Computed values

crystal, symmetry, system, theory, remark, result, experimental value
CrTeS, P3m1, -, r2SCAN+rVV10, -, square root of the per-axis mean-square displacement (MSD) of Cr at 0 K 0.046 Å; square root of the per-axis mean-square displacement (MSD) of Te at 0 K 0.040 Å; square root of the per-axis mean-square displacement (MSD) of S at 0 K 0.051 Å, -
CaZnSi2O6 clinopyroxene, -, holes, HSE06+SOC, -, 600 K Seebeck coefficient when doped to 1e+18 carriers per cubic centimeter 749 μV/K; 600 K Seebeck coefficient when doped to 1e+19 carriers per cubic centimeter 551 μV/K; 600 K Seebeck coefficient when doped to 1e+20 carriers per cubic centimeter 353 μV/K; 600 K Seebeck coefficient when doped to 1e+21 carriers per cubic centimeter 164 μV/K, -
chalcopyrite AgInSe2, "I-42d, #122", r2SCAN+rVV10 optimized structure, "G0W0@r2SCAN, plus r2SCAN's shift by spin-orbit coupling", -, calculated bandgap 1.05 eV, "band gap 1.24 eV (chalcopyrite, 300 K)"
a-Fe39Co31B30, -, -, r2SCAN, a learned potential made the glass, elastic modulus (E) 181.973 GPa, -